r2SCAN+rVV10 run on BaIrAs [P213], (201) surface finished: work function Φ = 3.0 eV
HSEsol run on Ag₁₆In₇GaAl₈Se₃₂ [I4̄, No. 82] finished: calculated band gap E_g = 1.6 eV
r2SCAN+rVV10 run on intermetallic ScNiZn [Pnma, No. 62] finished: bulk modulus B = 117 GPa
G₀W₀@r2SCAN run on KDyO2 [R-3m] (remark: 4f levels left out) finished: lowest direct QP gap from one-shot GW starting from r2SCAN = 6.37 eV, energy difference between the lowest direct and fundamental quasiparticle gaps (G₀W₀, r²SCAN starting point) = 0.00 eV
r2SCAN+rVV10 run on Ag₃SiSe₄ [I4̄2m, No. 121] finished: bulk modulus B = 59 GPa
r2SCAN+D4 run on Ta₃Te₂ (tantalum telluride) [I4/mmm, No. 139] (remark: with spin-orbit coupling) finished: energy relative to competing phases = 32 meV/atom
r2SCAN (on a learned potential's structures, which DFT didn't relax again where its forces were small, with any size correction from that potential's own relaxations) run on wadsleyite-type Co₂SiO₄, ion: Cu, by: interstitial, directions: 1 finished: migration energy E_m of Cu_i along the easiest route = 1.001 eV
r2SCAN+rVV10 run on UTiNb2O10 [Fddd] finished: net spin moment = 0.0 Bohr magnetons per atom